{"formula": "Mn3Se8Ta2", "sg": "Pbam, no. 55", "xc": "r2SCAN", "mean Bader basin volume (Mn) [Å³]": 12.3, "mean Bader basin volume (Ta) [Å³]": 13.9, "mean Bader basin volume (Se) [Å³]": 29.5}
{"formula": "Gd4N2SSe2", "sg": "C2/m, no. 12", "xc": "r2SCAN", "mean Bader basin volume (Gd) [Å³]": 17.2, "mean Bader basin volume (N) [Å³]": 18.1, "mean Bader basin volume (Se) [Å³]": 37.0, "mean Bader basin volume (S) [Å³]": 27.2}